When Hf₃P(1 2 1) in #86 is calculated with r2SCAN meta-GGA, the surface energy is 2.14 J/m2. We ran r2SCAN meta-GGA on the (110) surface of AgCdInS3 in C2221 and found that its surface energy is 0.48 J/m2. We ran r2SCAN meta-GGA on double perovskite strontium yttrium tantalate(1 1 1) and found that its surface energy is 1.26 J/m2. When tetragonal strontium bismuth niobium oxide(1 0 5) is calculated with r2SCAN meta-GGA, the surface energy is 0.84 J/m2. We ran r2SCAN+rVV10 on the (112) surface of CaAg6Ge2 in P4/mmm and found that its surface energy is 1.02 J/m2. When N₃NbSc₂(011̄2) in #164 is calculated with r2SCAN meta-GGA, the surface energy is 1.42 J/m2. When InPd₂Y(101̄3) in #194 is calculated with r2SCAN meta-GGA, the surface energy is 1.20 J/m2. When Cd₅Na₇(1 1 2) in #12 is calculated with r2SCAN+rVV10, the surface energy is 0.46 J/m2. When TaW₇(1 1 3) in #123 is calculated with r2SCAN meta-GGA, the surface energy is 3.82 J/m2. When the (111) surface of La2UTc2 in C2/c is calculated with r2SCAN+rVV10, the surface energy is 1.28 J/m2. We ran r2SCAN meta-GGA on Mg₂N₄SrU(1 1 1) in #121 (remark: perhaps lowered by a distortion) and found that its surface energy is 1.13 J/m2. We ran r2SCAN meta-GGA on Te₃Zr₂(21̄1̄3) in #148 and found that its surface energy is 0.49 J/m2. When SnTl₃Zr₁₂(1 1 0) in #47 is calculated with r2SCAN meta-GGA, the surface energy is 1.73 J/m2. We ran r2SCAN meta-GGA on BaPdSn₃(1 1 2) in #107 and found that its surface energy is 0.63 J/m2. When Cu₂SSe₂Sn(1 1 0) in #9 is calculated with r2SCAN meta-GGA, the surface energy is 0.37 J/m2. We ran r2SCAN meta-GGA on Bi₂Lu₆Pt(101̄0) in #189 and found that its surface energy is 0.89 J/m2. We ran r2SCAN meta-GGA on the (1-12) surface of Hf3TiO8 in P-1 and found that its surface energy is 1.20 J/m2. We ran r2SCAN meta-GGA on Al₃Sc₄Zn(101̄1) in #166 and found that its surface energy is 1.62 J/m2. When the (11-21) surface of GdCo3B2 in P6/mmm is calculated with r2SCAN meta-GGA, the surface energy is 2.27 J/m2. When Ba₂MnTe₃(1 0 1) in #62 is calculated with r2SCAN meta-GGA, the surface energy is 0.38 J/m2. We ran r2SCAN+U on the (01-15) surface of La2CoGaO6 in R-3 (no spin) and found that its surface energy is 1.64 J/m2. We ran r2SCAN meta-GGA on the (2 0 1̄) surface plane of Ca₂Nb₂O₇ (calcium pyroniobate) in #12 and found that its surface energy is 0.84 J/m2. When Au₄Pb₃(0 2 1) in #63 is calculated with r2SCAN meta-GGA, the surface energy is 0.52 J/m2. When half-Heusler CuMgSn(1 1 1) is calculated with r2SCAN meta-GGA, the surface energy is 0.98 J/m2. We ran r2SCAN meta-GGA on Ir₂Mg₃P₂(0 1 0) in #63 and found that its surface energy is 1.22 J/m2. We ran r2SCAN meta-GGA on BBaKO₈P₂(1 0 0) in #9 and found that its surface energy is 0.61 J/m2. When Bi₄O₄Se₃(0 0 1) in #38 is calculated with r2SCAN+rVV10 (remark: may be polar), the surface energy is 0.65 J/m2. When In₅Se₈Tl₃(2 1 0) in #89 is calculated with r2SCAN+rVV10 (remark: perhaps lowered by a distortion), the surface energy is 0.40 J/m2. When C₂NiTi₄(1 3 0) in #63 (spin polarization neglected) is calculated with r2SCAN meta-GGA, the surface energy is 2.11 J/m2. When CaF₆Mg₂(2 0 1̄) in #12 is calculated with r2SCAN meta-GGA, the surface energy is 0.60 J/m2. We ran r2SCAN meta-GGA on the (116) surface of Li2ZnSnTe4 in I-42m and found that its surface energy is 0.37 J/m2. When Ge₃Hf₅(0001) in #193 is calculated with r2SCAN meta-GGA, the surface energy is 1.89 J/m2.